At the scalar-relativistic r²SCAN level, the Na + Ru system (two neutral atoms in free space) (lowest state found, V(r)/(Z_1Z_2e²/4πε_0r)) (remark: not checked against measurements) shows a screening function (0.2 Å apart) of 0.259, a screening function (0.25 Å apart) of 0.199, a screening function (0.3 Å apart) of 0.156, a screening function (0.35 Å apart) of 0.125, a screening function (0.4 Å apart) of 0.102 and a screening function (0.45 Å apart) of 0.0843. According to HSE06 hybrid DFT, the complex formed by an interstitial C atom and a substitutional Au atom in elemental silicon (net charge 0, electron spin 3/2, roughly Cs local symmetry) (remark: such values missed their lab check; a state with opposed spins is lower; the ground state is unsure; not corrected for spin contamination; values under 150 MHz may be the supercell's) has a zero-field splitting D (spin-spin part only) of -328 MHz and a size of the zero-field splitting E (spin-spin part only) of 76 MHz. According to ωB97X-D3(BJ), gaseous SnCl2(NMe2)2⁻ (doublet, anion of: dichlorobis(dimethylamido)tin) has a Hirshfeld charge on the Sn atom of 0.41 e, a Hirshfeld charge on each Cl atom of -0.40 e, a Hirshfeld charge on each dimethylamido ligand of -0.31 e, a Hirshfeld spin population on the Sn atom of 0.49, a Hirshfeld spin population on each Cl atom of 0.16 and a Hirshfeld spin population on each dimethylamido ligand of 0.09. According to RPBE//r²SCAN+rVV10, the reaction Ga(CH3COO)* + F* + CH3COOH(g) → Ga(CH3COO)2* + HF(g) at a top Ga atom (originally bonded to 3 F and 2 O) on fluorinated β-Ga2O3(010), with 11.6 F per nm² (1.37 nm² cell) (remark: not checked against measurements; a state may be metastable; the surface is metastable, as it has a lower form) has a reaction energy of the ligand's uptake of 0.04 eV. According to rev-vdW-DF2, Co(CO)2 adsorbed on Co/Si-terminated CoSi2(110) (remark: this method missed its lab check; some starts fell apart, so it may be short-lived) has a formation energy (against Co(s), CH4(g), H2O(g) and H2(g)) of 2.44 eV. At the LDA on r²SCAN geometries level, glide by [010] on the (101) slip plane of nickel monosilicide in Pnma, #62 (interplanar spacing at the slip plane 1.36 Å, lattice parameters b < a < c) (remark: not checked against measurements) shows a unstable stacking fault energy (relaxed only along the normal) of 1654 mJ/m². According to B3LYP-D4/C-PCM with no outer waters, [Ru(C7H6N2)(H2O)5]3+ in water (octahedral, doublet, ligand bound by 1 ring N, protonated at ring N; ligand, in any protonation state: benzimidazole) has a O-H bond length of the most positive H of 0.974 Å, a zero-point energy of 658.4 kJ/mol and a coordination number of Ru of 6. According to HSE06 on r²SCAN geometries, a Ga atom (bonded to 4 O; 3.93 Å from the defect) at an O vacancy holding one H (charge -1; as H on metal; the missing O was bonded to 1 In and 2 Ga; nearest metals Ga at 1.6 Å, In at 1.6 Å, Ga at 2.2 Å, In at 3.1 Å and Ga at 3.6 Å) in amorphous InGaZnO4 (cooled at 3 K/ps) (remark: such values missed their lab check; a learned potential made the glass; metals trap two of the electrons, and in HSE06 such forms are almost never as stable as charge +1) has a quadrupole coupling C_Q of ⁷¹Ga of 26.5 MHz. According to optB88-vdW//r²SCAN+rVV10, tricarbonyl(trimethylenemethane)ruthenium adsorbed on a full inhibitor layer of methanethiol (bound by MeSH → CH3S* + ½ H2; 6.2 per nm²), less one molecule per cell, on clean TiN(100) surface (cell footprint 1.78 nm²) (remark: not checked against measurements) has a molecular adsorption energy (negative if bound) of -0.42 eV. According to optB88-vdW//rev-vdW-DF2, O3(ads) → O2(ads) + O(ads) on the Ru(10-15) surface (remark: not checked against measurements) has a reaction energy (each species adsorbed separately) of -3.36 eV. According to ωB97M-V/SMD//B3LYP-D4 with no outer waters, the aqueous species MoO2(HPO4)(H2PO4)(OH)(H2O)²⁻ (distorted octahedral, singlet, ligand bound by 2 phosphoryl O, protonated at phosphoryl O ×3; ligand, in any protonation state: phosphate) has an intrinsic atomic orbital charge on Mo of 1.87 e, an intrinsic atomic orbital charge on the H2PO4 ligand of -0.81 e, an intrinsic atomic orbital charge on the HPO4 ligand of -1.46 e, a mean intrinsic atomic orbital charge per oxo ligand of -0.60 e, an intrinsic atomic orbital charge on the hydroxide ligand of -0.40 e and an intrinsic atomic orbital charge on the water ligand of 0.01 e. At the PBE0-D3(BJ)//ωB97X-D3(BJ) level, MnCl(CO)4(g) dissociating to MnCl(CO)3(g) and CO(g) (remark: not checked against measurements) shows a bond dissociation energy at 0 K of 1.05 eV. According to DFT (PBEsol), (Mg, Ta) co-doped layered hexagonal AlN with 16.7% Mg and 8.33% Ta on the cation sites, layers held flat (fully relaxed, single Al36Mg8Ta4N48 SQS) (remark: not checked against measurements) has a lattice constant a of 3.379 Å and a lattice constant c of 4.190 Å. According to DFT (PBEsol), atomic Ni adsorbed on the Al-terminated (111) facet of NiAl (structure type CsCl) (ideal bulk truncation, energetically most favorable termination) (remark: the same calculation in r2SCAN missed its lab check on pure metals' adatoms; this ideal face wouldn't be stable in equilibrium) has a migration barrier of 1.50 eV. At the ωB97M-V//ωB97X-D3(BJ) level, gaseous BH(OiPr) (name: hydrido(isopropoxo)boron) shows a B 2p share of the extra electron's orbital in the relaxed anion of 54 %, a B 2s share of the extra electron's orbital in the relaxed anion of 26 %, a H 1s share of the extra electron's orbital in the relaxed anion of 5 %, a O 2p share of the extra electron's orbital in the relaxed anion of 4 %, a share of the extra electron's orbital in the relaxed anion that lies outside the free atoms' occupied shells of 9 % and a root-mean-square radius of the extra electron's orbital in the relaxed anion of 1.9 Å. At the PBE0-D3(BJ) level, the gas-phase reaction InMe2Ph → InMe2 + Ph (remark: not checked against measurements) shows a bond dissociation enthalpy at 298 K of 298.0 kJ/mol and a reaction entropy at 298 K and 1 bar of 177 J/(mol K).